DFT results

a-TiO₂ (4.1 OH/nm²), H2O adsorbed on a full inhibitor layer of butylphosphonic acid (bound by BuPO3H2 + OH* → PC4H10O3* + H2O; 3.4 per nm²), surface cell area 1.46 nm², p = 10 Pa by transition-state theory on rev-vdW-DF2//r²SCAN+rVV10 (remark: r2SCAN+rVV10 missed its lab check on layers' densities and losses; one patch of a glass that a learned potential made) -> log10 of the equilibrium fractional coverage by the intact molecule at 250 °C, ignoring reactions -6.0
a-In–Ga–Zn–O with cation ratio In:Ga:Zn = 1:1:4, Zn atom (neighbours O at 1.92, 2.00 and 2.12 Å; H at 1.63 Å; nearest metal Ga at 2.93 Å; 1.64 Å from the defect) at an O vacancy holding one H (charge -1; as H on metal; the missing O was bonded to 1 In, 1 Ga and 2 Zn; nearest metals Zn at 1.6 Å, In at 1.6 Å, Zn at 2.1 Å, Zn at 2.4 Å and Ga at 2.9 Å) by LAK on r²SCAN geometries (remark: such values missed their lab check; a learned potential made the glass; it may ionize in a larger cell; metals trap two of the electrons, and in HSE06 such forms are almost never as stable as charge +1; the sign means little, as η is near 1) -> QCC C_Q for Zn-67 24.4 MHz, electric field gradient asymmetry parameter 0.88
CH₃CHI(ads) → CH₃CH(ads) + I(ads) on the Cu(111) surface by r²SCAN+rVV10//rev-vdW-DF2 (remark: the same calculation in rev-vdW-DF2 missed its lab check) -> intrinsic activation energy of the surface step, from the adsorbed reactant 0.07 eV
low-density amorphous structure of InGaZnO₄ at 5.53 grams per cubic centimetre, O atom (bonded to 1 In and 2 Ga; 3.79 Å from the defect) at an O vacancy holding one H (charge +1; as H on metal; the missing O was bonded to 2 In, 1 Ga and 1 Zn; nearest metals Ga at 1.7 Å, Zn at 2.0 Å, In at 2.6 Å, In at 2.9 Å and Ga at 3.2 Å) by DFT-r2SCAN (remark: such values missed their lab check; a learned potential made the glass) -> C_Q(¹⁷O) 5.52 MHz, electric field gradient asymmetry parameter 0.76
antipolar orthorhombic (Pbca) Hf0.5Zr0.5O2 with Co on 9.38% of the cation sites and compensating vacancies on 4.69% of the O sites, stress-free, one quasi-random Zr15Hf14Co3O61 cell by DFT-PBEsol (remark: not checked against measurements) -> shortest cell edge in the pseudocubic setting 5.021 Å, intermediate pseudocubic lattice constant 5.093 Å, longest edge of the pseudocubic cell 5.178 Å
RhCl(PF₃)₂ adsorbate on Rh(211) by detailed balance with unit sticking on RPBE//rev-vdW-DF2 (remark: the same calculation in rev-vdW-DF2 missed its lab check on binding energies; a bond is so stretched that an adsorbate may be little more than its pieces; some starts fell apart, so it may be short-lived) -> log10 of the thermal desorption rate constant k_des in s⁻¹ at 200 °C -5.3, log10 of the thermal desorption rate constant k_des in s⁻¹ at 300 °C -1.4, log10 of the thermal desorption rate constant k_des in s⁻¹ at 400 °C 1.4
gas-phase reaction Mo(N(CH3)2)4 → Mo(N(CH3)2)3 + N(CH3)2 by a collision-limit estimate on CCSD(T)//PBE0-D3(BJ) with Lindemann falloff (remark: not checked against measurements; the products need a change of spin) -> log10 of an upper bound on the rate constant in s⁻¹ at 300 °C, in 100 Pa of N₂ -6.4
4H-silicon carbide, N-F pair (Nᵢ–F_{C}), 4H polytype, charge +1, spin 1/2, on the hexagonal site of C, about Cs symmetry, nucleus: Si with 3 C at 1.85 to 1.89 Å and 1 N at 1.86 Å, 1.86 Å from the atom with the most spin, mean of 2 alike by PBEsol on HSE06 geometries (remark: a lower, rearranged state exists) -> local spin population from Voronoi analysis 0.001 electrons
Al [Fm-3m], cleavage through a sheet of Co on Al sites in the (111) plane, 3.63 Co per nm² or 1 per 4 primitive cells of the plane, neutral cell, cut between atomic planes 2.30 Å apart by PBEsol on rescaled r²SCAN geometries (remark: not checked against measurements; may be of another magnetic state) -> change in rigid work of separation per Co atom relative to the pure crystal 0.72 eV, maximum traction under rigid separation (estimated at the r2SCAN peak-traction opening) 15.5 GPa, relative shift of the maximum traction from the pure-crystal value, estimated at the opening of maximum traction in r2SCAN 27.5 %
gas-phase abstraction Ni(tmeda)Cl2 + OH → Ni(CH3N(CH3)CH2CHN(CH3)CH3)Cl2 + H2O, tmeda: tetramethylethylenediamine by ωB97X-D3(BJ) -> O-H distance (new bond, second product) 0.96 Å, O-H Mayer BO (bond formed, product 2) 1.00, Hirshfeld partial charge q(O) in the second product -0.33 e
amorphous WO3 with 4.1 OH per nm² (a model of tungsten's native oxide), reaction O-H* + HfCl4 → O-HfCl3* + HCl at a full inhibitor layer of (dimethylamino)trimethylsilane (bound by SiMe3(NMe2) + H* → SiC3H9* + C2H7N; 2.7 per nm²), 1.46 nm² cell, gas at 10 Pa by transition-state theory on rev-vdW-DF2//r²SCAN+rVV10 (remark: not checked against measurements; from a constrained structure, not a true saddle; one patch of a glass that a learned potential made; the true top may be higher; with estimated vibrations) -> log10 of the net rate per site in s⁻¹ at 150 °C, ignoring competing reactions -19.1, log10 of the net rate per site in s⁻¹ at 250 °C, ignoring competing reactions -15.6, log10 of the net rate per site in s⁻¹ at 350 °C, ignoring competing reactions -13.2
single gas-phase pair of neutral Na and Ti atoms, spin-polarized (unrestricted), lowest state found by scalar-relativistic r²SCAN -> S² expectation value at an internuclear distance of 2.6 Å 3.94